We ran HSE06 (partly with r2SCAN force constants) + T-matrix and Boltzmann transport on a molybdenum substitutional on silicon in 4H-SiC (P6_3mc) (4H phase, 1×10²⁰ defects/cm³ on Si k sites, +1 charge state, spin moment 1 μB each, excluding scattering by free carriers) (remark: the same calculation in r2SCAN missed its lab check on dopants that give free carriers; the defect's scattering is probably a little low; leaves out scattering by the defect's spin or reorientation; rough, as its electronic state depends on the k-points; the force constants are rough) and found that its lattice thermal conductivity at 300 K (perpendicular to c) is 172 W/(m K) and its lattice thermal conductivity at 300 K (along c) is 150 W/(m K).
We ran LAK on r2SCAN geometries on a Ga atom (bonded to 5 O; 3.53 Å from the defect) at interstitial H (charge +1; as a hydroxyl; nearest metals Ga at 2.4 Å, Zn at 2.5 Å, In at 2.6 Å, In at 2.8 Å and Zn at 3.4 Å) in amorphous indium gallium zinc oxide with an atomic ratio of In:Ga:Zn = 1:4:1 (remark: such values missed their lab check; a learned potential made the glass) and found that its quadrupole coupling C_Q of ⁷¹Ga is 8.7 MHz.
When a Cl atom (bonded to O of the surface) of reacted Cl2 (split into Cl (on Hf) and Cl (on O)) on clean (001) face of HfO2 in the monoclinic phase (adsorbate coverage of 0.95 per nm²) is calculated with r2SCAN ΔSCF on r2SCAN+rVV10 geometries (remark: not checked against measurements; the surface is metastable, as it has a lower form; other products may be lower; less sure, as electrons probably drifted into a level that the hole pulls down), the core-level Cl 2p3/2 binding-energy shift (relative to Cl bonded to Cl in gaseous Cl2) is -1.42 eV and the final-state (screening) part of the Cl 2p3/2 shift (relative to Cl bonded to Cl in gaseous Cl2) is -2.02 eV.
We ran DFT (r2SCAN) on a Zn atom (bonded to 4 O; to 5 O without the defect; 3.53 Å from the defect) at interstitial H (charge -1; as a hydroxyl; nearest metals Zn at 2.7 Å, In at 2.7 Å, Zn at 2.8 Å, Zn at 3.1 Å and Zn at 3.1 Å) in amorphous In-Zn mixed oxide with a molar In-to-Zn ratio of 1:2 (remark: such values missed their lab check; a learned potential made the glass; it may ionize in a larger cell; metals trap two of the electrons, and in HSE06 such forms are almost never as stable as charge +1; includes a lasting rearrangement of the glass) and found that its quadrupole coupling C_Q of ⁶⁷Zn is -9.5 MHz and its field-gradient asymmetry η is 0.17.
When an O atom (bonded to 4 Zn at 1.86 to 2.16 Å) in amorphous Ga-Zn mixed oxide with a molar Ga-to-Zn ratio of 1:5 (quenched, defect-free, sample ID 5) is calculated with HSE06 on r2SCAN geometries (remark: such values missed their lab check; a learned potential made the glass), the quadrupole coupling C_Q of ¹⁷O is 3.29 MHz.
When an ordered monolayer of the amine C8H19N (R-NH2 → RNH2*, R = octyl) on clean rutile SnO2(110) (2-molecule cell, 4.66 molecules/nm²) is calculated with BEEF-vdW on rev-vdW-DF2 geometries (remark: this kind of calculation missed its lab check; sensitive to the slab's thickness; such changes were mostly too negative; not every molecule is bonded to the surface), the change in work function on coating (the step in the vacuum level, with no band bending) is -2.07 eV.
When the reaction Ta-O + HBr → Ta-Br + H-O of one molecule with one Ta-O bond in non-crystalline Ta2O5 (for one representative 1.81 Å Ta–O bond, attacked Ta coordinated by 5 O, leaving O by 2 Ta, Ta–O–Ta angle 141°) is calculated with rev-vdW-DF2 on r2SCAN+rVV10 geometries (remark: the same calculation in r2SCAN+rVV10 missed its lab check on reaction energies; a learned potential made the glass; other bonds change too; the search is unsure in glasses with a metal; the molecule splits at another bond first; the attacked bond doesn't fully break; the search may have missed a lower form), the reaction energy (from the free gas and the empty glass, negative if favourable) is 1.33 eV.
We ran HISS on S substituted for the threefold-coordinated N of a dangling bond backed by three Ga, near the interface of SiO2 with the polar faces of Al0.25Ga0.75N (1.1 Å inside Al0.25Ga0.75N from interface 2, SiO2/Al0.25Ga0.75N on the (000-1) N face) (remark: one site in one model; a metastable level in HSE06; the same calculation in HSE06 missed its lab check) and found that its transition level above valence band of Al0.25Ga0.75N (+1/0) is 1.04 eV.